Task: estimate the DFT-LDA result for Co substituting for Ru (site 4 of 9) in Ru9Ir5 [P3m1] (11.1% Co) (remark: doubtful).
Answer: net spin magnetic moment per cell 1.375 μ_B

Q: What does r2SCAN+rVV10 give for Fe incorporated on the Ge sublattice (FeGe) in hexagonal dinickel germanide (Ni₂Ge) [P6₃/mmc, #194] (1 of 12 replaced) (remark: doubtful: it includes the strain energy of another functional's geometry)?
A: The substitutional energy is 0.97 eV.

Q: What does r2SCAN meta-GGA give for a neutral missing Gd atom (VGd) in rhombohedral potassium gadolinium sulfide (KGdS₂) [R-3m, #166] (28-atom host supercell) (remark: doubtful)?
A: The largest local magnetic moment (spin contribution) is 6.991 μ_B.

Task: estimate the HISS result for the (010) surface of monoclinic Cd1 Se2 Te2 Zn3 [Cm, #8] (4.2 Å thick) (remark: doubtful: it includes the strain energy of another functional's geometry).
Answer: surface formation energy 0.23 J/m2

Q: What does B1WC give for MgZn7S7Se [P3m1]?
A: The calculated largest spacing between adjacent energy levels near the Fermi level is 2.708 eV and the calculated gap between the highest occupied and lowest unoccupied levels is 2.708 eV.

Q: What does HSE06 hybrid DFT give for the (10-11) surface of CaMg6Zn6 [P6/mmm] (4.2 Å film)?
A: The calculated bandgap energy is 0.00 eV.

Task: estimate the r2SCAN+D3(BJ)-ATM result for the (11-20) surface of trigonal Cs1 I1 O6 Pd1 [P312, #149] (7.7 Å thick).
Answer: surface formation energy 1.15 J/m2

Q: What does DFT (PBEsol) give for neutral antisite Cu on the Al sublattice (CuAl) (next to 10 Al and 2 Cu) in cubic Cu-Al compound CuAl₇ [Fm-3m, #225] (64-atom host supercell)?
A: The electronic density of states near the Fermi level (within about 0.4 eV) is 0.388 states/eV per atom.

Q: What does HSE06 hybrid DFT give for Ga incorporated on the Pb sublattice (GaPb) in orthorhombic rubidium lead oxide (Rb₂PbO₃) [Pnma, #62] (1 of 4 replaced) (remark: doubtful)?
A: The calculated largest spacing between adjacent energy levels near the Fermi level is 1.274 eV.

Task: estimate the rev-vdW-DF2 result for trigonal C1 Se1 Ta2 Te1 [P3m1, #156].
Answer: formation energy per atom -0.68 eV per atom

Task: estimate the PET-OMat-S (machine-learned potential) result for Sb incorporated on the Sn sublattice (SbSn) (site 2 of 2) in monoclinic lead tin telluride (PbSn₄Te₅) [C2/m, #12] (1 of 12 replaced).
Answer: substitutional energy 0.76 eV

Q: What does rVV10 give for a sheet of MoSSe [Pnnm] (1 layer)?
A: The CBM effective mass is 0.51 m_0.

Task: estimate the HSE06 hybrid DFT result for trigonal chromium sulfide chloride (CrSCl) [P3m1, #156].
Answer: largest local magnetic moment (spin contribution) 3.014 μ_B

Q: What does optB88-vdW give for orthorhombic barium silver germanide (BaAg₂Ge₂) [Fmmm, #69]?
A: The electronic density of states near the Fermi level (within about 0.4 eV) is 0.388 states/eV per atom.

Q: What does TM give for orthorhombic niobium molybdenum cobalt silicide (NbMoCo₂Si₂) [Pmn2₁, #31] (remark: doubtful: it includes the strain energy of another functional's geometry)?
A: The formation energy per atom is -0.72 eV per atom.

Q: What does DFT (PBEsol) give for the (100) surface of tetragonal Cs3 F1 H2 [I4/mmm, #139] (8.7 Å thick)?
A: The calculated bandgap energy is 1.98 eV.